DFT results

When a (110)-oriented surface of Mn1 Te1 (space group Fm-3m) (7.9-Å-thick slab) is calculated with GGA-PBEsol (remark: not the ground state), the density of states within about 0.2 eV of the Fermi level is 0.790 states/eV per atom, the spin polarisation near the Fermi level is -19.35 % and the largest spin moment on one atom is 4.048 μB.

We ran GGA-PBE on the (11-20) surface of Ag2CuAl (space group P3m1) (4.2 Å film) (remark: doubtful) and found that its density of states within about 0.2 eV of the Fermi level is 0.495 states/eV per atom.

When a (110)-oriented surface of N1 V2 (space group I41/amd) (5.6-Å-thick slab) is calculated with vdW-DF2, the density of states within about 0.2 eV of the Fermi level is 1.028 states/eV per atom.

We ran optB86b-vdW on the (100) surface of CoPtGeSi (space group Pmn21) (8.7 Å film) and found that its density of states within about 0.2 eV of the Fermi level is 0.580 states/eV per atom.

We ran GGA-PBEsol on a (110)-oriented surface of alpha′-CoFe (4.0-Å-thick slab) and found that its density of states within about 0.2 eV of the Fermi level is 0.804 states/eV per atom, its spin polarisation near the Fermi level is -54.63 % and its largest spin moment on one atom is 2.795 μB.

We ran PBE+D3(BJ) on a sheet of FeS (space group P4/nmm) (2 layers) (remark: doubtful) and found that its density of states within about 0.2 eV of the Fermi level is 0.507 states/eV per atom.

We ran GGA-PBE on a (001)-oriented surface of B1 Ta1 (space group Fm-3m) (13.8-Å-thick slab) and found that its density of states within about 0.2 eV of the Fermi level is 0.175 states/eV per atom.

When SrPd2Ge2 (space group I4/mmm) is calculated with optB88-vdW, the density of states within about 0.2 eV of the Fermi level is 0.554 states/eV per atom.

We ran DFT-LDA on a (11-20)-oriented surface of WC-type NbN (10.2-Å-thick slab) and found that its density of states within about 0.2 eV of the Fermi level is 0.455 states/eV per atom.

We ran r²SCAN on the (111) surface of Al (space group Fm-3m) (11.7 Å film) and found that its density of states within about 0.2 eV of the Fermi level is 0.465 states/eV per atom.

We ran GGA-PBEsol on a (11-20)-oriented surface of Ag1 Al1 (space group R-3m) (8.7-Å-thick slab) and found that its density of states within about 0.2 eV of the Fermi level is 0.420 states/eV per atom.

We ran WC+SOC on fcc La and found that its density of states within about 0.2 eV of the Fermi level is 1.941 states/eV per atom and its mean Fermi velocity is 3.907 10⁵ m/s.

When As2 I2 Mo1 Ta1 (space group Cm) is calculated with PBE+D3(BJ) (remark: doubtful), the density of states within about 0.2 eV of the Fermi level is 0.385 states/eV per atom.

We ran GGA-PBE on modderite (CoAs) and found that its density of states within about 0.2 eV of the Fermi level is 0.621 states/eV per atom, its spin polarisation near the Fermi level is 11.82 % and its largest spin moment on one atom is 0.247 μB.

When a (110)-oriented surface of ordered Al0.5Ga0.5As (space group P4/mmm) (10.7-Å-thick slab) is calculated with GGA-PBE, the density of states within about 0.2 eV of the Fermi level is 0.517 states/eV per atom.

When C1 Ge1 Si2 (space group P3m1) is calculated with GGA-PBE, the density of states within about 0.2 eV of the Fermi level is 0.234 states/eV per atom.